IrSn/AlGaN$_{2}$(0001) metal-semiconductor junction
functional: r2SCAN with HSE06 band edges
remark: this method failed its lab check
Schottky barrier to the conduction band: 1.83 eV
Schottky barrier to the valence band: 2.35 eV

R-3m YOF(0001) on Fm-3m TaC(100)
functional: r2SCAN+rVV10
remark: this method missed its lab check
out-of-plane static dielectric constant of the film material (bulk value): 11.3
bulk-crystal electronic permittivity of the film material in the film's out-of-plane direction: 3.11

RhSi on Si(001), with segregated S
functional: r²SCAN
interfacial energy σ: 1.20 J m⁻²

crystalline AlIr on top of HfO$_{2}$
functional: r2SCAN with HSE06 band edges
remark: a learned potential made the glass; doubtful
Schottky barrier to the valence band: 3.881 eV

cubic Ir(100) contact to hexagonal ZnO(11$\bar{2}$0)
functional: r2SCAN+rVV10 with HSE06 band edges
remark: this method failed a lab check: a barrier's change between two metals on one substrate
Schottky barrier to the conduction band: 0.12 eV
Schottky barrier to the valence band: 2.40 eV
expt.: Ir on ZnO: Schottky barrier for electrons = 0.54 eV ((000-1) face, low-defect crystal, solvent cleaned, air-exposed, ideality factor 1.66, I-V)

P21 HfZrO4(001) on Im-3m Mo(100)
functional: r2SCAN+rVV10
remark: this method missed its lab check
film's out-of-plane static permittivity: 19.8

crystalline HfTiN$_{2}$ on top of HfSiO$_{4}$
functional: r2SCAN with HSE06 band edges
remark: a learned potential made the glass; doubtful
Schottky barrier to the valence band: 4.904 eV

Mo$_{2}$N/c-BN(110) metal-semiconductor junction
functional: r²SCAN
interfacial energy σ: 3.33 J m⁻²

R-3m SrCN2(01-12) on R-3 CaSnO3(10-14)
functional: r2SCAN+rVV10 with HSE06 band edges
valence-band offset (SrCN$_{2}$ minus CaSnO$_{3}$): 1.60 eV
conduction-band offset (SrCN$_{2}$ minus CaSnO$_{3}$): 1.20 eV

LaGa$_{2}$/AlP(110) metal-semiconductor junction
functional: r2SCAN with HSE06 band edges
remark: this method failed its lab check
Schottky barrier to the conduction band: 0.65 eV
Schottky barrier to the valence band: 1.60 eV

Ge/In$_{0.0625}$Al$_{0.25}$Ga$_{0.6875}$As, coherently strained to (110)-oriented Ge
functional: HSE06 + SOC
remark: this method failed a lab check: barrier for electrons
conduction-band offset (In$_{0.0625}$Al$_{0.25}$Ga$_{0.6875}$As minus Ge): 0.140 eV

tetragonal GeO$_{2}$(100) grown on tetragonal PbClF(001)
functional: r2SCAN+rVV10
work of interfacial separation: 0.23 J m⁻²
shortest interfacial contact distance: 3.11 Å
interfacial dipole: 0.06 eV